Relaxed structures from a DFT study of interstitial O near the interface of amorphous Al2O3 on amorphous InGaZnO4

They can include metastable forms and reference structures, such as a clean host or a free molecule. Learned potentials proposed many of the starting structures, and made any amorphous part.

A periodic cell (Al52Ga20In20O159Zn20), relaxed in r2SCAN:
271
Lattice="11 0 0 0 11 0 0 0 25.6374" pbc="T T T"
O 7.599 9.495 0.237
Ga 8.299 3.758 0.329
O 0.299 9.928 0.265
In 2.58 3.964 0.492
Zn 6.928 0.257 0.667
Zn 3.562 0.532 0.681
O 5.734 7.189 0.656
Ga 5.701 5.305 1.093
O 9.006 5.318 1.113
In 3.605 7.537 1.05
O 1.415 7.736 1.135
In 9.434 9.102 1.091
O 5.861 3.224 1.19
In 10.985 6.154 1.194
O 3.847 5.406 1.311
O 3.402 9.762 1.525
O 3.121 2.224 1.612
O 9.059 2.65 1.619
Zn 10.96 2.889 1.643
O 0.398 0.975 1.764
Zn 1.522 9.68 1.875
O 0.962 4.435 2.159
O 5.81 0.275 2.322
O 9.656 7.536 2.549
Ga 5.783 2.095 2.583
O 8.839 10.568 2.554
O 6.41 5.542 2.876
Zn 8.479 5.796 2.973
O 4.341 7.702 3.076
Ga 10.425 0.281 3.156
Ga 2.822 2.014 3.397
Zn 8.843 2.826 3.527
O 0.443 9.702 3.527
In 4.316 9.878 3.459
O 1.036 6.656 3.638
O 2.771 0.259 3.83
O 7.146 2.042 3.837
O 4.582 2.62 3.925
Zn 5.014 4.66 3.997
Ga 1.352 4.82 3.956
Ga 10.777 7.969 3.971
Zn 2.864 7.078 4.145
In 7.426 10.917 4.202
O 9.382 4.498 4.267
In 6.071 7.318 4.287
O 1.608 2.957 4.359
O 6.064 9.386 4.44
O 3.217 5.161 4.549
O 10.083 1.436 4.553
O 7.96 6.873 5.01
O 2.929 8.69 5.148
Zn 1.738 10.195 5.09
Ga 5.717 2.401 5.542
O 6.226 4.2 5.508
O 8.72 10.07 5.648
Zn 0.086 2.968 5.654
O 10.684 8.089 5.773
O 0.861 4.914 5.868
O 6.681 0.945 6.047
In 8.284 4.949 5.959
O 5.106 6.723 6.102
O 3.771 10.937 6.205
In 2.805 4.19 6.453
In 9.777 0.536 6.623
O 4.169 2.553 6.642
In 8.721 8.193 6.647
Zn 0.263 6.493 6.746
O 0.791 10.737 6.723
In 3.818 8.062 6.932
Zn 2.548 1.11 7.101
O 9.714 2.642 7.075
O 1.465 2.675 7.217
O 4.425 10.139 7.252
Zn 5.693 5.348 7.373
O 9.402 6.216 7.388
O 1.747 7.585 7.625
In 6.555 10.781 7.735
O 7.411 4.397 7.802
O 7.089 8.752 7.843
Ga 0.797 9.223 7.809
O 3.992 4.619 8.172
O 8.523 0.414 8.369
O 10.128 8.879 8.492
In 8.065 2.551 8.553
Ga 4.414 2.712 8.554
O 6.061 1.856 8.67
In 0.198 3.108 8.835
O 3.348 1.068 8.991
Zn 8.458 5.537 9.032
O 4.197 8.285 9.026
Ga 3.888 10.166 9.2
O 5.969 6.096 9.272
O 1.962 9.731 9.256
O 10.978 1.131 9.484
Zn 2.191 7.618 9.613
O 9.407 3.858 9.681
In 6.313 8.13 9.671
O 5.682 10.366 9.823
Zn 1.674 0.502 10.023
O 1.662 3.938 10.034
Ga 9.958 7.923 10.083
Ga 4.607 5.27 10.193
O 8.3 7.077 10.242
In 9.413 0.179 10.401
O 4.486 3.374 10.388
O 0.453 6.946 10.419
Zn 6.031 1.29 10.565
O 7.958 1.67 10.666
O 3.159 6.392 10.742
Ga 2.831 3.035 11.22
O 9.747 9.354 11.29
O 2.172 1.386 11.633
In 1.172 5.352 11.628
In 9.146 3.004 11.73
O 3.38 9.332 11.771
O 5.389 5.883 11.949
Ga 4.218 7.46 11.947
Zn 7.451 6.319 11.954
O 5.893 8.444 11.978
O 5.189 1.187 12.26
O 10.976 3.635 12.289
Zn 4.998 10.289 12.369
O 10.084 0.991 12.509
O 8.113 4.628 12.456
O 2.785 4.223 12.593
Ga 0.893 1.241 12.934
Ga 9.793 8.914 13.093
O 8.295 7.755 13.233
Ga 2.284 9.1 13.275
Zn 4.369 4.87 13.39
O 0.539 8.269 13.411
O 3.249 7.351 13.482
O 0.506 5.619 13.637
Ga 5.946 2.006 13.68
O 7.809 2.183 13.739
Ga 6.687 8.438 13.789
O 1.513 10.743 13.834
O 5.875 3.812 14.004
Al 0.053 3.982 14.091
Al 7.73 4.077 14.081
O 6.253 10.194 14.065
O 0.827 2.381 14.338
Al 0.626 6.984 14.649
O 9.507 9.968 14.567
In 9.326 1.086 14.761
O 9.409 3.791 14.856
O 7.445 5.591 15.054
O 3.096 9.238 15.071
O 5.718 7.612 15.226
O 4.12 5.692 15.318
Al 3.633 7.511 15.302
O 5.335 1.451 15.377
O 10.196 7.262 15.624
Al 1.921 10.449 15.582
O 1.97 6.768 15.719
Al 6.192 10.929 15.674
O 3.06 3.379 15.786
Al 5.808 5.71 15.838
O 0.674 4.248 15.995
Al 2.455 5.038 16.05
Al 1.389 2.498 16.064
Al 8.631 6.508 16.053
Al 9.817 9.007 16.059
O 7.84 0.315 16.212
O 2.237 0.984 16.289
O 8.166 8.271 16.333
Al 4.59 2.762 16.397
O 0.464 9.687 16.35
O 10.507 1.869 16.498
Al 9.781 3.565 16.675
O 5.727 4.115 16.776
O 5.523 9.755 16.793
Al 6.504 8.229 16.938
O 8.053 2.818 17.243
O 8.921 5.153 17.19
O 3.949 7.666 17.276
O 6.646 6.402 17.372
Al 7.264 4.338 17.627
O 2.732 10.172 17.712
Al 7.894 1.155 17.772
O 2.507 5.205 17.826
Al 4.183 9.311 17.848
O 4.287 1.942 17.917
O 1.533 2.587 18.036
Al 2.631 1.052 18.135
Al 0.989 9.598 18.063
Al 2.723 6.872 18.318
O 10.317 3.526 18.489
O 1.368 7.955 18.537
O 10.182 9.11 18.539
O 6.477 0.539 18.635
Al 10.877 1.795 18.632
Al 1.159 4.305 18.651
O 6.746 8.511 18.712
O 0.862 0.216 18.822
O 9.312 0.825 18.764
O 0.124 5.754 18.888
Al 9.459 5.059 19.213
Al 7.206 6.799 19.154
O 7.47 4.755 19.334
O 8.947 6.848 19.319
Al 10.7 7.451 19.265
Al 5.113 1.526 19.465
O 4.55 9.349 19.63
Al 9.477 10.309 19.655
Al 6.378 9.978 19.793
O 3.33 0.903 19.884
O 3.455 6.74 19.928
O 1.884 4.244 20.344
O 5.948 6.398 20.348
O 0.448 1.933 20.436
O 5.993 2.812 20.448
O 7.99 10.181 20.51
Al 0.974 0.214 20.714
Al 4.84 7.771 20.736
Al 6.155 4.634 20.795
O 2.065 9.77 20.849
O 5.562 0.363 20.871
O 9.772 4.724 20.943
Al 3.754 10.487 20.944
O 0.111 7.494 20.995
Al 2.95 5.484 21.056
O 10.445 10.383 21.083
Al 1.296 3.004 21.485
O 6.199 8.786 21.455
O 4.38 4.583 21.63
Al 6.601 1.666 21.82
Al 0.055 5.8 21.815
Al 1.662 8.188 21.78
O 3.615 8.243 22.002
Al 7.59 9.619 22.139
O 1.824 6.288 22.151
O 8.271 2.348 22.253
O 7.194 4.866 22.306
Al 8.878 4.203 22.395
O 1.002 0.493 22.527
O 2.697 2.471 22.506
O 0.43 3.982 22.642
O 3.865 10.938 22.758
Al 4.149 3.386 22.92
Al 10.608 10.259 22.876
O 6.979 0.107 22.998
O 9.062 9.089 22.992
O 5.617 2.415 23.123
O 9.792 5.959 23.093
Al 2.47 0.867 23.313
O 0.766 8.877 23.281
O 5.036 6.439 23.599
Al 4.158 7.91 23.628
Al 6.592 5.767 23.723
Al 5.348 10.831 23.74
Al 9.293 7.48 23.78
Al 8.716 1.739 23.879
O 10.003 0.539 24.192
O 9.312 3.556 24.21
O 7.593 7.176 24.2
Al 0.1 3.948 24.342
O 5.375 9.125 24.252
O 4.073 3.499 24.685
O 2.83 8.044 24.742
O 2.149 0.551 24.973
Al 5.718 2.656 25.026
Al 1.055 8.414 25.027
O 6.705 4.614 25.11
O 5.197 0.822 25.216
O 7.504 1.957 25.177
O 1.001 5.164 25.214
O 10.278 7.683 25.246
Al 6.582 8.238 25.213
O 0.57 2.583 25.353
Al 0.446 0.753 25.525

A periodic cell (Al52Ga20In20O159Zn20, charge -1, net moment 1 μB), relaxed in r2SCAN:
271
Lattice="11 0 0 0 11 0 0 0 25.6374" pbc="T T T"
O 7.563 9.473 0.192
O 0.281 9.905 0.201
Ga 8.295 3.731 0.32
In 2.547 3.91 0.506
O 5.668 7.18 0.637
Zn 6.958 0.251 0.688
Zn 3.572 0.524 0.702
Ga 5.676 5.284 1.043
In 9.403 9.081 1.012
O 8.944 5.332 1.055
In 3.548 7.481 1.111
O 1.37 7.711 1.133
O 5.831 3.214 1.154
In 10.931 6.125 1.161
O 3.824 5.354 1.296
O 9.082 2.676 1.636
O 0.386 0.948 1.715
O 3.081 2.163 1.686
Zn 10.987 2.881 1.68
O 3.293 9.857 1.695
Zn 1.421 9.635 1.83
O 0.927 4.482 2.162
O 5.782 0.282 2.316
O 8.76 10.609 2.383
O 9.618 7.539 2.492
Ga 5.74 2.112 2.562
O 6.375 5.553 2.81
Zn 8.411 5.801 2.921
Ga 10.322 0.302 3.056
O 4.209 7.654 3.109
Ga 2.869 2.034 3.496
O 0.355 9.727 3.475
Zn 8.846 2.874 3.57
In 4.178 9.858 3.594
O 1.005 6.693 3.713
O 7.129 2.074 3.779
O 4.597 2.709 3.9
Zn 4.947 4.675 3.915
Ga 10.685 7.963 3.942
Ga 1.292 4.854 3.996
In 7.301 10.863 4.027
O 1.529 2.983 4.249
O 9.348 4.596 4.22
Zn 2.815 7.098 4.322
In 5.974 7.243 4.294
O 5.998 9.293 4.331
O 10.102 1.479 4.432
O 2.912 0.448 4.455
O 3.176 5.163 4.552
O 7.898 6.922 4.982
O 2.867 8.854 5.128
Zn 1.446 10.165 5.097
O 6.181 4.407 5.447
O 8.667 10.081 5.416
Ga 6.007 2.516 5.512
O 6.149 0.62 5.729
Zn 0.335 2.84 5.744
O 10.613 8.127 5.73
In 8.28 5.018 5.942
O 0.925 4.916 5.959
O 4.939 6.856 6.129
O 7.747 2.144 6.291
In 9.584 0.655 6.391
In 2.908 4.171 6.465
Zn 3.081 1.009 6.626
O 4.379 2.522 6.607
In 8.638 8.263 6.554
Zn 0.287 6.565 6.735
O 0.591 10.755 6.697
In 3.8 8.341 6.961
O 1.776 2.47 7.14
O 10.034 2.649 7.142
O 4.118 10.453 7.282
Zn 5.68 5.474 7.367
O 9.412 6.338 7.366
O 1.691 7.766 7.62
In 6.404 10.863 7.653
O 7.426 4.527 7.797
O 7.01 8.822 7.753
Ga 0.752 9.394 7.92
O 8.456 0.381 8.166
O 4.053 4.593 8.156
In 8.101 2.587 8.421
Ga 4.459 2.721 8.585
O 6.111 1.858 8.674
O 10.092 9.055 8.686
In 0.358 2.99 8.789
Zn 8.594 5.535 9.016
O 4.155 8.41 9.047
Ga 3.874 10.324 9.184
O 3.425 1.216 9.272
O 5.924 6.209 9.251
O 1.932 9.828 9.342
O 9.451 3.801 9.599
Zn 2.233 7.715 9.61
In 6.294 8.214 9.644
O 10.968 1.173 9.733
O 5.727 10.388 9.782
O 1.778 3.875 9.982
In 9.386 10.911 9.984
Zn 1.697 0.554 10.172
Ga 4.666 5.317 10.237
O 8.33 7.062 10.24
Ga 9.991 7.901 10.175
O 4.624 3.449 10.404
O 0.509 6.943 10.408
Zn 6.149 1.252 10.563
O 8.087 1.468 10.606
O 3.198 6.448 10.737
Ga 2.971 2.973 11.179
O 9.773 9.371 11.343
In 9.229 2.856 11.619
In 1.294 5.339 11.566
O 2.233 1.412 11.78
O 3.376 9.369 11.841
Zn 7.511 6.243 11.932
O 5.443 5.945 11.969
Ga 4.236 7.517 11.963
O 5.894 8.513 11.963
O 10.981 3.722 12.147
O 5.248 1.224 12.247
O 8.162 4.515 12.393
Zn 4.998 10.338 12.391
O 2.882 4.233 12.502
O 10.152 1.156 12.825
Ga 0.976 1.303 13.095
Ga 9.801 8.904 13.121
O 8.305 7.719 13.22
Ga 2.29 9.123 13.332
Zn 4.391 4.913 13.386
O 0.564 8.258 13.436
O 3.281 7.35 13.506
Ga 5.945 2.045 13.699
O 0.67 5.575 13.673
O 7.79 2.191 13.849
Ga 6.699 8.433 13.752
Al 0.019 3.986 13.893
O 1.521 10.757 13.939
O 5.889 3.855 14.003
Al 7.784 4.053 14.052
O 6.267 10.187 14.069
O 1.022 2.623 14.357
O 9.496 9.912 14.604
Al 0.683 6.961 14.66
In 9.316 1.047 14.796
O 9.503 3.874 14.839
O 7.484 5.565 15.04
O 3.124 9.232 15.11
O 5.752 7.605 15.217
O 4.148 5.693 15.341
Al 3.674 7.508 15.32
O 5.324 1.443 15.382
O 10.232 7.22 15.611
Al 1.957 10.436 15.669
Al 6.201 10.925 15.668
Al 5.845 5.67 15.819
O 2.004 6.774 15.767
O 3.083 3.4 15.864
Al 8.67 6.468 16.04
Al 1.408 2.534 16.116
Al 2.507 5.058 16.119
Al 9.844 8.958 16.07
O 7.843 0.278 16.238
O 2.249 1.003 16.318
O 10.543 1.873 16.438
Al 4.605 2.745 16.424
O 0.718 4.268 16.403
O 8.207 8.217 16.371
O 0.478 9.658 16.39
Al 9.856 3.576 16.673
O 5.757 4.083 16.774
O 5.546 9.75 16.796
Al 6.523 8.206 16.927
O 8.084 2.787 17.222
O 8.929 5.131 17.202
O 3.988 7.675 17.298
O 6.641 6.38 17.369
Al 7.293 4.298 17.619
O 2.739 10.162 17.707
Al 7.914 1.138 17.778
O 4.305 1.917 17.94
O 2.616 5.224 17.89
Al 4.21 9.319 17.853
O 1.544 2.536 18.117
Al 0.993 9.574 18.101
Al 2.64 1.044 18.163
Al 2.767 6.891 18.346
O 10.288 3.479 18.528
Al 1.134 4.324 18.485
O 1.389 7.941 18.574
O 10.191 9.077 18.567
O 6.498 0.525 18.655
Al 10.896 1.787 18.707
O 6.756 8.495 18.712
O 9.334 0.8 18.768
O 0.101 5.748 18.84
O 0.866 0.184 18.866
Al 7.204 6.776 19.14
Al 9.461 5.03 19.214
O 7.463 4.721 19.33
Al 10.695 7.421 19.27
O 8.938 6.819 19.35
Al 5.126 1.498 19.48
O 4.565 9.341 19.641
Al 9.49 10.287 19.666
Al 6.394 9.959 19.793
O 3.348 0.873 19.904
O 3.467 6.764 19.969
O 1.838 4.268 20.302
O 5.953 6.381 20.349
O 0.434 1.89 20.498
O 5.992 2.79 20.456
O 8.002 10.165 20.521
Al 0.977 0.179 20.748
Al 6.155 4.613 20.775
Al 4.855 7.757 20.761
O 5.581 0.34 20.889
O 9.78 4.695 20.944
O 2.071 9.74 20.853
Al 2.94 5.46 21.026
O 0.12 7.451 20.996
Al 3.762 10.454 20.961
O 10.446 10.348 21.105
Al 1.304 3.026 21.446
O 6.214 8.765 21.47
O 4.369 4.558 21.613
Al 6.598 1.652 21.823
Al 0.073 5.763 21.811
Al 1.675 8.153 21.769
O 3.625 8.26 22.024
Al 7.596 9.611 22.147
O 8.264 2.333 22.249
O 1.847 6.272 22.159
O 7.189 4.847 22.291
Al 8.873 4.19 22.387
O 2.686 2.45 22.478
O 1.014 0.424 22.566
O 0.458 3.983 22.639
O 3.874 10.937 22.765
Al 4.133 3.367 22.908
Al 10.615 10.218 22.891
O 6.991 0.097 23.018
O 9.061 9.065 23.005
O 5.608 2.403 23.123
O 9.786 5.926 23.083
Al 2.479 0.86 23.317
O 0.769 8.821 23.272
O 5.02 6.423 23.584
Al 4.141 7.894 23.648
Al 6.574 5.745 23.697
Al 5.352 10.818 23.749
Al 9.273 7.442 23.761
Al 8.709 1.721 23.87
O 10.001 0.531 24.19
O 9.321 3.531 24.198
O 7.572 7.149 24.192
O 5.355 9.113 24.247
Al 0.104 3.94 24.33
O 4.035 3.455 24.679
O 2.836 8.046 24.793
O 2.169 0.548 24.983
Al 5.706 2.64 25.013
Al 1.044 8.372 25.009
O 6.68 4.588 25.075
O 5.199 0.805 25.226
O 7.508 1.951 25.181
O 0.992 5.163 25.203
O 10.263 7.649 25.22
Al 6.547 8.208 25.198
O 0.602 2.587 25.35
Al 0.453 0.748 25.497

A periodic cell (Al52Ga20In20O159Zn20, charge -1, net moment 1 μB), relaxed in r2SCAN:
271
Lattice="11 0 0 0 11 0 0 0 25.6374" pbc="T T T"
O 7.57 9.476 0.199
O 0.288 9.909 0.214
Ga 8.288 3.74 0.325
In 2.552 3.917 0.494
O 5.676 7.176 0.633
Zn 6.951 0.255 0.666
Zn 3.57 0.52 0.692
Ga 5.677 5.284 1.047
In 9.411 9.084 1.028
O 8.951 5.333 1.071
In 3.551 7.486 1.091
O 1.371 7.71 1.134
O 5.842 3.216 1.152
In 10.937 6.129 1.184
O 3.825 5.358 1.291
O 9.072 2.673 1.631
O 3.327 9.796 1.598
O 0.397 0.96 1.721
O 3.097 2.184 1.65
Zn 10.974 2.885 1.665
Zn 1.451 9.639 1.841
O 0.927 4.467 2.183
O 5.782 0.281 2.291
O 8.789 10.61 2.405
O 9.626 7.544 2.512
Ga 5.743 2.107 2.558
O 6.377 5.54 2.817
Zn 8.422 5.805 2.941
Ga 10.354 0.299 3.073
O 4.211 7.641 3.097
Ga 2.866 2.025 3.458
O 0.382 9.727 3.487
In 4.219 9.842 3.513
Zn 8.836 2.86 3.563
O 1.004 6.693 3.716
O 7.127 2.052 3.779
O 4.596 2.694 3.899
Zn 4.945 4.663 3.919
Ga 1.311 4.853 4.001
Ga 10.703 7.981 3.959
In 7.319 10.862 4.026
O 2.884 0.358 4.18
O 9.337 4.571 4.235
O 1.599 2.988 4.318
Zn 2.81 7.117 4.313
In 5.974 7.231 4.281
O 6.037 9.274 4.262
O 10.121 1.485 4.448
O 3.186 5.184 4.563
O 7.894 6.896 4.982
O 2.901 8.855 5.132
Zn 1.54 10.236 5.082
O 8.674 10.082 5.434
Ga 5.952 2.476 5.521
O 6.152 4.368 5.464
O 6.117 0.582 5.72
Zn 0.294 2.87 5.741
O 10.606 8.125 5.751
In 8.256 4.99 5.946
O 0.913 4.913 5.951
O 4.979 6.863 6.138
O 7.699 2.103 6.301
In 9.593 0.651 6.405
In 2.899 4.135 6.441
In 8.622 8.248 6.548
O 4.321 2.472 6.635
Zn 0.266 6.549 6.733
O 0.659 10.771 6.705
In 3.807 8.327 6.957
Zn 2.943 1.015 7.06
O 9.991 2.653 7.149
O 1.696 2.524 7.205
O 4.102 10.426 7.324
Zn 5.67 5.467 7.363
O 9.392 6.326 7.373
O 1.692 7.741 7.619
In 6.383 10.858 7.654
O 7.408 4.508 7.801
O 7.005 8.822 7.76
Ga 0.759 9.368 7.896
O 4.041 4.596 8.146
O 8.445 0.37 8.174
In 8.086 2.574 8.42
Ga 4.475 2.752 8.599
O 6.096 1.848 8.698
O 10.102 9.059 8.681
In 0.309 3.027 8.821
Zn 8.556 5.535 9.02
O 4.16 8.359 9.057
O 3.38 1.196 9.187
Ga 3.871 10.256 9.231
O 5.936 6.183 9.264
O 1.929 9.808 9.346
O 9.416 3.803 9.619
Zn 2.221 7.673 9.594
In 6.303 8.194 9.646
O 10.961 1.179 9.729
O 5.71 10.372 9.805
O 1.749 3.905 10.003
In 9.387 10.909 9.985
Zn 1.68 0.539 10.168
Ga 4.658 5.318 10.247
O 8.321 7.072 10.242
Ga 9.985 7.905 10.169
O 4.588 3.447 10.415
O 0.495 6.939 10.407
Zn 6.155 1.229 10.58
O 8.085 1.457 10.617
O 3.188 6.44 10.75
Ga 2.93 3.005 11.196
O 9.772 9.37 11.343
In 9.21 2.85 11.64
In 1.27 5.354 11.588
O 2.228 1.417 11.762
O 3.382 9.375 11.83
Zn 7.508 6.249 11.94
O 5.435 5.939 11.975
Ga 4.235 7.515 11.963
O 5.896 8.502 11.973
O 10.967 3.718 12.159
O 5.242 1.219 12.252
O 8.152 4.521 12.399
Zn 5.008 10.33 12.403
O 2.86 4.245 12.531
O 10.15 1.146 12.825
Ga 0.974 1.303 13.089
Ga 9.802 8.91 13.124
O 8.309 7.72 13.226
Ga 2.293 9.125 13.326
Zn 4.387 4.911 13.395
O 0.564 8.263 13.437
O 3.276 7.359 13.504
Ga 5.944 2.043 13.7
O 0.642 5.584 13.679
O 7.79 2.191 13.837
Ga 6.703 8.431 13.762
Al 0.013 3.986 13.907
O 1.531 10.762 13.93
O 5.885 3.852 14.008
Al 7.777 4.056 14.057
O 6.272 10.187 14.072
O 1.019 2.618 14.356
O 9.497 9.915 14.61
Al 0.675 6.971 14.666
In 9.316 1.049 14.798
O 9.493 3.867 14.844
O 7.48 5.57 15.042
O 3.128 9.238 15.106
O 5.749 7.607 15.22
O 4.146 5.698 15.34
Al 3.673 7.513 15.32
O 5.325 1.445 15.384
O 10.23 7.227 15.623
Al 1.96 10.441 15.664
Al 6.202 10.927 15.672
Al 5.842 5.676 15.824
O 2.003 6.778 15.764
O 3.083 3.404 15.861
Al 8.666 6.475 16.043
Al 1.408 2.537 16.115
Al 2.503 5.06 16.117
Al 9.842 8.966 16.084
O 7.843 0.283 16.238
O 2.25 1.007 16.315
O 10.543 1.876 16.442
Al 4.604 2.749 16.424
O 0.714 4.271 16.386
O 8.2 8.223 16.368
O 0.482 9.664 16.384
Al 9.853 3.578 16.675
O 5.755 4.088 16.776
O 5.545 9.752 16.796
Al 6.519 8.209 16.93
O 8.081 2.791 17.223
O 8.927 5.134 17.201
O 3.985 7.678 17.296
O 6.641 6.384 17.37
Al 7.291 4.302 17.621
O 2.739 10.167 17.704
Al 7.912 1.142 17.779
O 4.304 1.922 17.939
O 2.611 5.227 17.888
Al 4.208 9.322 17.853
O 1.543 2.542 18.112
Al 0.995 9.58 18.095
Al 2.64 1.049 18.161
Al 2.764 6.894 18.345
O 10.289 3.485 18.526
Al 1.134 4.326 18.492
O 1.386 7.946 18.569
O 10.186 9.082 18.552
O 6.496 0.527 18.652
Al 10.895 1.79 18.701
O 6.754 8.498 18.712
O 9.332 0.804 18.766
O 0.101 5.752 18.836
O 0.866 0.189 18.86
Al 7.204 6.78 19.142
Al 9.461 5.035 19.215
O 7.466 4.726 19.331
O 8.938 6.825 19.347
Al 10.695 7.425 19.266
Al 5.125 1.501 19.48
O 4.563 9.344 19.638
Al 9.489 10.289 19.661
Al 6.392 9.962 19.794
O 3.346 0.875 19.9
O 3.466 6.766 19.965
O 1.834 4.271 20.302
O 5.952 6.383 20.346
O 0.434 1.896 20.492
O 5.996 2.792 20.452
O 8.001 10.168 20.517
Al 0.976 0.183 20.744
Al 6.154 4.615 20.775
Al 4.854 7.759 20.759
O 2.068 9.743 20.848
O 5.579 0.343 20.885
O 9.781 4.701 20.944
Al 2.938 5.464 21.025
O 0.12 7.456 20.992
Al 3.759 10.455 20.958
O 10.446 10.349 21.098
Al 1.3 3.029 21.447
O 6.214 8.768 21.465
O 4.368 4.559 21.603
Al 6.601 1.653 21.821
Al 0.072 5.77 21.812
Al 1.672 8.159 21.771
O 3.625 8.268 22.018
Al 7.596 9.612 22.144
O 8.268 2.335 22.247
O 1.846 6.277 22.156
O 7.19 4.851 22.289
Al 8.873 4.194 22.387
O 2.686 2.455 22.474
O 1.011 0.431 22.558
O 0.457 3.988 22.641
O 3.87 10.939 22.76
Al 4.135 3.37 22.901
Al 10.613 10.223 22.887
O 6.986 0.096 23.012
O 9.06 9.07 23.002
O 5.611 2.409 23.115
O 9.787 5.934 23.084
Al 2.476 0.865 23.312
O 0.764 8.828 23.273
O 5.021 6.424 23.568
Al 4.14 7.893 23.642
Al 6.577 5.751 23.696
Al 5.348 10.817 23.742
Al 9.275 7.45 23.765
Al 8.715 1.729 23.871
O 10.001 0.532 24.188
O 9.317 3.54 24.197
O 7.572 7.156 24.189
O 5.353 9.112 24.248
Al 0.099 3.946 24.333
O 4.042 3.467 24.668
O 2.824 8.024 24.771
O 2.165 0.556 24.976
Al 5.707 2.644 25.007
Al 1.041 8.374 25.013
O 6.685 4.595 25.075
O 5.195 0.812 25.211
O 7.507 1.952 25.173
O 0.987 5.161 25.217
O 10.261 7.655 25.227
Al 6.551 8.214 25.201
O 0.59 2.588 25.347
Al 0.453 0.748 25.502
